GeSSeSn (R3m) by DFT (PBEsol) (remark: doubtful: it relaxed to a cell whose proportions differ from the given one's by over 8%) => lowest optical phonon at the zone centre (negative if imaginary) 62.34 cm⁻¹
MgIn2TiN4 (P-6m2) by DFT (PBEsol) => lowest optical phonon at the zone centre (negative if imaginary) 88.53 cm⁻¹
Ni7RuSi4 (C2/m) by PET-OMat-S (machine-learned potential) => lowest optical phonon at the zone centre (negative if imaginary) 86.05 cm⁻¹
Ge2BiSbTe5 (Cm) by MACE-MPA-0 (machine-learned potential) => lowest optical phonon at the zone centre (negative if imaginary) -73.67 cm⁻¹